DFT results

uncoated RuAl(110) substrate, ordered monolayer of the alcohol C10H5F17O (R-OH → RO* + ½ H2, R = 1H,1H,2H,2H-perfluorodecyl); BEEF-vdW on rev-vdW-DF2 geometries (remark: not checked against measurements; r2SCAN+rVV10's magnetism here may be an artefact; a small difference, which magnifies errors); reaction energy per added molecule (on going from 2.28 to 2.66 per nm², negative if favourable): -1.7 eV; reaction energy per added molecule (on going from 2.66 to 3.19 per nm², negative if favourable): -1.9 eV
unmodified copper (110), ordered monolayer of the thiol C12H26S (R-SH → RS* + ½ H2, R = dodecyl); BEEF-vdW on rev-vdW-DF2 geometries (remark: not checked against measurements; without the metal adatoms that real thiolates bind; a thicker slab binds a little more weakly; a small difference, which magnifies errors); reaction energy per added molecule (on going from 3.72 to 4.46 per nm², negative if favourable): -1.9 eV; reaction energy per added molecule (on going from 4.46 to 5.58 per nm², negative if favourable): -2.2 eV
bare rutile SnO2(110), ordered monolayer of the carboxylic acid C13H26O2 (R-COOH → RCOO* + H*, R = dodecyl, H* on a surface anion); optB88-vdW on rev-vdW-DF2 geometries (remark: not checked against measurements; sensitive to the slab's thickness; a small difference, which magnifies errors); reaction energy per added molecule (on going from 2.33 to 3.11 per nm², negative if favourable): -3.3 eV
unmodified aluminum (111), ordered monolayer of the sulfonic acid C18H38O3S (R-SO3H → RSO3* + ½ H2, R = octadecyl); optB88-vdW on rev-vdW-DF2 geometries (remark: not checked against measurements; a thicker slab binds a little more weakly; a small difference, which magnifies errors); reaction energy per added molecule (on going from 3.63 to 4.15 per nm², negative if favourable): -3.9 eV; reaction energy per added molecule (on going from 4.15 to 4.84 per nm², negative if favourable): -3.6 eV
uncoated AlN(10-10) substrate, ordered monolayer of the alcohol C10H5F17O (R-OH → RO* + H*, R = 1H,1H,2H,2H-perfluorodecyl, H* on a surface anion); rev-vdW-DF2 (remark: not checked against measurements; a small difference, which magnifies errors); reaction energy per added molecule (on going from 2.16 to 2.59 per nm², negative if favourable): -3.9 eV; reaction energy per added molecule (on going from 2.59 to 3.24 per nm², negative if favourable): -3.2 eV
unpassivated θ-TaN(0001), Ta-terminated, ordered monolayer of the phosphonic acid C10H6F17O3P (R-PO(OH)2 → RPO3H* + ½ H2, R = 1H,1H,2H,2H-perfluorodecyl); BEEF-vdW on rev-vdW-DF2 geometries (remark: not checked against measurements; the uncoated surface has a lower, rebuilt form; a small difference, which magnifies errors; at one density or more, a packing that reacted further is lower, so the layer may not last); reaction energy per added molecule (on going from 2.69 to 3.36 per nm², negative if favourable): -2.9 eV
bare wurtzite ZnO(10-10), ordered monolayer of the phosphonic acid C11H25O3P (R-PO(OH)2 → RPO3H* + H*, R = undecyl, H* on a surface anion); optB88-vdW on rev-vdW-DF2 geometries (remark: not checked against measurements; a small difference, which magnifies errors; at one density or more, a proton has passed between the heads, so the equation gives their average form); reaction energy per added molecule (on going from 2.98 to 3.98 per nm², negative if favourable): -3.4 eV
unmodified platinum (111), ordered monolayer of the phosphonic acid C18H39O3P (R-PO(OH)2 → RPO3H* + ½ H2, R = octadecyl); r2SCAN+rVV10 on rev-vdW-DF2 geometries (remark: not checked against measurements; a small difference, which magnifies errors; at one density or more, includes a rearrangement of the surface); reaction energy per added molecule (on going from 4.28 to 5.00 per nm², negative if favourable): -3.0 eV